Calculated properties

[r2SCAN] W in Im-3m, Ar migration by the interstitial mechanism, at the highest saddle for diffusion in three dimensions, Ar next to 5 W: shortest argon-tungsten distance = 2.16 Å, d(Ar–nearest ideal W site) = 1.61 Å, argon hopping distance = 1.12 Å